Simulation summary

Rb2Sc2As2O (I4/mmm)
functional: r²SCAN+rVV10
Pugh's ratio B/G: 1.56
compressional wave velocity: 4.27 km s⁻¹
shear wave velocity: 2.51 km s⁻¹
average acoustic velocity: 2.78 km s⁻¹
θ_Debye: 287 K
κ_ph,min: 0.62 W/mK

Y(OH)2I (P2_1/m)
functional: r²SCAN+rVV10
Pugh's ratio B/G: 1.62
compressional wave velocity: 3.89 km s⁻¹
shear wave velocity: 2.27 km s⁻¹
average acoustic velocity: 2.51 km s⁻¹
θ_Debye: 309 K
κ_ph,min: 0.80 W/mK

MnCo2GaC (P4/mmm)
functional: r2SCAN
remark: metallic, and in good metals electrons carry most of the heat
Pugh's ratio B/G: 1.74
compressional wave velocity: 5.78 km s⁻¹
shear wave velocity: 3.29 km s⁻¹
average acoustic velocity: 3.66 km s⁻¹
θ_Debye: 489 K
κ_ph,min: 1.4 W/mK

Ba2FeS3 (Pnma)
functional: r²SCAN+rVV10
Pugh's ratio B/G: 1.81
compressional wave velocity: 4.42 km s⁻¹
shear wave velocity: 2.49 km s⁻¹
average acoustic velocity: 2.77 km s⁻¹
θ_Debye: 278 K
κ_ph,min: 0.59 W/mK

YAgTe2 (P-42_1m)
functional: r²SCAN+rVV10
Pugh's ratio B/G: 2.05
compressional wave velocity: 3.49 km s⁻¹
shear wave velocity: 1.90 km s⁻¹
average acoustic velocity: 2.12 km s⁻¹
θ_Debye: 204 K
κ_ph,min: 0.43 W/mK

Mn3Fe3Ga2 (Pmmm)
functional: r2SCAN
remark: metallic, and in good metals electrons carry most of the heat
Pugh's ratio B/G: 1.91
compressional wave velocity: 5.24 km s⁻¹
shear wave velocity: 2.91 km s⁻¹
average acoustic velocity: 3.24 km s⁻¹
θ_Debye: 410 K
κ_ph,min: 1.1 W/mK

La2FePtO6 (P-1)
functional: r²SCAN+U
Pugh's ratio B/G: 4.78
compressional wave velocity: 4.96 km s⁻¹
shear wave velocity: 2.00 km s⁻¹
average acoustic velocity: 2.27 km s⁻¹
θ_Debye: 290 K
κ_ph,min: 0.92 W/mK

ScTiAs (P4/nmm)
functional: r2SCAN
remark: metallic, and in good metals electrons carry most of the heat
Pugh's ratio B/G: 1.67
compressional wave velocity: 6.31 km s⁻¹
shear wave velocity: 3.64 km s⁻¹
average acoustic velocity: 4.04 km s⁻¹
θ_Debye: 461 K
κ_ph,min: 1.1 W/mK